DFT results

| Crystal | Symmetry | Case | Theory | Remark | Result |
|---|---|---|---|---|---|
| ordered Hf1.5Ti0.5NiSi2 | Amm2, No. 38 | - | HISS | - | computed band gap 0.00 eV |
| Y3Rh2Au3(10-10) | P-62m, No. 189 | film thickness 18.5 Å | PBEsol | - | surface energy 1.61 J/m2 |
| BaMg2Au(11-20) | R3m, No. 160 | film thickness 7.2 Å | AM05 | doubtful: it includes the strain energy of another functional's geometry | surface energy 0.78 J/m2 |
| VP4 | C2/m | (001) surface, 4.9 Å film | r²SCAN-L | - | computed band gap 0.00 eV |
| Hf3InN | Cmcm, No. 63 | Si(In) center, substitution level 1/6 | HSE06 | - | substitution energy -0.89 eV |
| ordered Sr0.75Ca0.25Se | Pm-3m, No. 221 | - | HSE06 | - | computed widest gap near the Fermi level 3.012 eV; computed gap between filled and empty levels 3.012 eV |
| Co5Ni2Al7 | C2/m, No. 12 | Ni(Al)^{×} center (next to 6 Al, 6 Co and 2 Ni), 28-atom supercell, elemental reference states | SevenNet-l3i5 (machine-learned potential) | - | defect formation energy 1.35 eV |
| Ba2Cu2SSe2 | C2/m | neutral Se vacancy, 28-atom cell, from the pure elements | PBEsol | - | defect formation energy 3.40 eV |
| ordered Zr0.5Ti0.5IrCoZn | P-4m2, No. 115 | Va(Zn)^{×} center (site 2 of 2), 32-atom supercell, elemental reference states | SevenNet-0 (machine-learned potential) | - | defect formation energy 2.05 eV |
| stannite Cu2HgSnTe4 | - | Rh(Sn) center, substitution level 1/4 | r²SCAN+D3(BJ)-ATM | - | substitution energy 0.82 eV |
| CrB-type scandium monosilicide | Cmcm, No. 63 | Fe(Sc) center, substitution level 1/14 | PBEsol | - | density of states within about 0.4 eV of the Fermi level 0.550 states/eV per atom; spin polarisation near the Fermi level -4.90 %; net spin moment of the cell 2.322 μB; largest spin moment on one atom 2.290 μB |
| Tl2Cu2ZrS4 | P-1, No. 2 | - | r²SCAN | - | lattice constant a 3.781 Å; lattice constant b 7.182 Å; lattice constant c 7.694 Å |
| VNbO4(001) | C2/m, No. 12 | film thickness 6.2 Å | GAM | - | net moment 0.33 μB/atom |
| Ag4TiTe4 | I-42m, No. 121 | - | HSE06 | - | volume 29.8 Å³/atom |
| Ba3CaFe2O9 | P-3m1, No. 164 | Al(Fe) center, substitution level 1/4 | r²SCAN+rVV10 | doubtful: the moment doesn't fit the electron count, so bands are partly filled on this k-mesh | computed widest gap near the Fermi level 0.696 eV; computed gap between filled and empty levels 0.000 eV |
| V7Mo2(100) | C2/m, No. 12 | film thickness 4.5 Å | r²SCAN+D3(BJ)-ATM | doubtful: it includes the strain energy of another functional's geometry | surface energy 3.28 J/m2 |